Calculations on ZrSiC$_{2}$ in #156 (under biaxial strain of -3% in the (0001) plane) with PBEsol yield an elastic stiffness constant C$_{33}$ of 299.5 GPa, an elastic stiffness constant C$_{44}$ of 4.01 GPa, a strain energy E$_{s}$ of 17.58 meV atom⁻¹, a half-trace of the in-plane stress tensor (compression negative) of -7.467 GPa and a Poisson's ratio (Hill) of 0.415.